Crystal  Space group  Case  Theory  Result
sodium yttrium oxide (NaYO$_2$)  R-3m  fluorine-for-oxygen substitution (F$_{\mathrm{O}}$)  DFT-HSE06  defect's acceptor level by HSE06, above the valence-band top 6.01 eV
Cu2Si2S5  C2  P on S's site  the study of a defect in HSE06 (on r²SCAN+rVV10's structures)  defect's acceptor level by HSE06, above the valence-band top 0.79 eV; defect's deepest level by HSE06, from the nearer band edge 0.79 eV
Rb$_2$PtH$_6$  Fm-3m  barium-for-rubidium substitution (Ba$_{\mathrm{Rb}}$)  DFT-HSE06  defect's acceptor level by HSE06, above the valence-band top 5.08 eV
Mg$_2$OsH$_6$  Fm-3m  scandium-for-magnesium substitution (Sc$_{\mathrm{Mg}}$)  DFT-HSE06  defect's acceptor level by HSE06, above the valence-band top 4.64 eV